Calculated properties

When Si_In–Sn_In in ZB InP is calculated with DFT-r2SCAN, the lowest energy found relative to the nearest pair (charge +2, 5.91 Å apart) is -0.12 eV.
When the (11-20) surface of K2Pb(OH)6 (R-3) (terminated by half a layer of H over O, half a layer of H and O) is calculated with DFT-r2SCAN, the computed gap at face is 2.69 eV.
We ran DFT-r2SCAN on the (010) surface of GdBiO4 (C2/c) (terminated by 2 O over Gd, from the bulk band edges) and found that its electron affinity is 6.58 eV.
We ran DFT-HSE06 on a randomly substituted solid solution of Sc0.923Al0.077N (Fm-3m) and found that its computed band gap is 1.06 eV.
We ran DFT-r2SCAN on the (001) surface of Sc5AsSe4 (Immm) (terminated by ScSe over Se) and found that its work function is 3.07 eV.
When the (001) surface of NiBi (Cmcm) (terminated by half a layer of NiBi over NiBi) is calculated with DFT-r2SCAN, the work function is 4.30 eV.
We ran DFT-HSE06 on N on O's site in Sr2CuO2Br (R-3m) and found that its transition level above valence band (+1/0) is 0.74 eV, its transition level below conduction band (+1/0) is 3.44 eV, its transition level above valence band (0/-1) is 2.34 eV and its transition level below conduction band (0/-1) is 1.84 eV.
When the (100) surface of Ca2TiO4 (I4/mmm) (ending in Ca2TiO4 over Ca2TiO4, from the bulk band edges) is calculated with DFT-r2SCAN, the electron affinity is 2.70 eV.
We ran DFT-r2SCAN on the (001) surface of BaGa4 (I4/mmm) (terminated by Ga over 2 Ga) and found that its work function is 4.19 eV.
We ran DFT-HSE06 on the (01-18) surface of Zn2SeS (R3m) (terminated by Zn2SeS over Zn2SeS, from the bulk band edges) and found that its ionization energy is 6.32 eV.
We ran r²SCAN+rVV10 with HSE06 band edges on O_As in MgIn2SnAs4 (I-42m) (defect formation energy minimized over growth conditions) and found that its formation energy with Fermi level in mid gap is 3.16 eV.
We ran r²SCAN+rVV10 with HSE06 band edges on Si_i in Tl2SiS3 (P-1) (defect formation energy minimized over growth conditions) (remark: further charges may be stable) and found that its formation energy with Fermi level in mid gap is 2.35 eV.
We ran r²SCAN with HSE06 band edges on H_i in Suzuki-type Na6CdCl8 (defect formation energy minimized over growth conditions) and found that its formation energy with Fermi level in mid gap is 1.93 eV.
When the (20-1) surface of AgCoTe4 (C2/m) (terminated by Te over Co) is calculated with r²SCAN+rVV10, the work function is 5.12 eV.
When CuGa2AsSe2 (I-4m2) is calculated with DFT-r2SCAN, the energy above hull is 12 meV/atom, the cohesive energy is 3.44 eV/atom and the density is 5.45 g/cm³.
We ran DFT-r2SCAN on the (10-10) surface of CeMgTl (P-62m) (terminated by Ce over Tl) and found that its moment within spheres of topmost atoms (Ce) is 1.28 μB.